Calculated properties

MnHf5Sb2 (I4/mcm, #140), (101) facet, 7.3 Å film by r2SCAN (remark: doubtful) => average DOS within approximately ±0.2 eV of the Fermi level 0.758 states/eV per atom, spin polarization around the Fermi energy 16.61 %, largest atomic spin magnetic moment 1.971 Bohr magnetons